compound & space group & method & remark & result \\
\hline
monoclinic RuBiO4 & P2_1/c, no. 14 & BEEF-vdW & doubtful: it includes the strain energy of another functional's geometry & formation energy per atom -1.07 eV atom⁻¹ \\
monoclinic ZnSeF & C2, no. 5 & SevenNet-l3i5 (machine-learned potential) & - & V/N 23.4 Å^3/atom \\